First-principles data

TPSS predicts that cubic Rh3Ir (Pm-3m, #221) has a DOS near E_F (about ±0.2 eV) of 1.272 states/eV per atom and a Fermi-surface average of v_F of 5.069 10⁵ m/s.
PET-OMAD-S (machine-learned potential) predicts that In3Ga (Pm-3m) has a bulk modulus B of 46 GPa.
DFT-r2SCAN gives La2Ge2Se (R-3m) an a of 4.356 Å, a c lattice constant of 23.81 Å, a theoretical density of 6.392 g/cc, an average nearest-neighbor distance of 2.900 Å, a shortest center-to-vertex distance in the Se coordination polyhedron of 3.147 Å and a distance from Se to its farthest first-shell neighbor of 3.147 Å.
optB88-vdW predicts that antiperovskite Sc3InN (-2.4% uniaxial strain along [110]) has a DOS near E_F (about ±0.2 eV) of 0.478 states/eV per atom, a strain-induced change in total energy of 6.789 meV/atom and an applied uniaxial stress (σ > 0 for tension) of -5.132 GPa.
mBEEF predicts that hexagonal Cd5Ag (P-6m2, #187) has a V/N of 20.5 Å3/atom.
PBEsol+D3 gives MgO (P3m1) (+2.4% shear strain between [1-100] and [11-20]) a calculated minimum direct band gap of 3.491 eV. When unstrained MgO (Fm-3m) is measured, the band gap is 7.7 eV (approximate).
BEEF-vdW predicts that RbLiZnF6 (P312) (-0.75% uniaxial strain along [0001]) has a V/N of 16.7 Å3/atom.
DFT (LDA) predicts that trigonal CsScSe2 (P-3m1, #164) has a harmonic average of the effective mass of holes over crystal directions of 0.360 m0.